crystal; system; functional; result
AuCu3-type Sn₃Th; -; r²SCAN; N(E) within ~0.4 eV of E_F 0.667 states/eV per atom
tungsten disulphide; two-dimensional structure, bilayer, 180° twist, S on top of S; PBE+D3(BJ); calculated electronic band gap 1.66 eV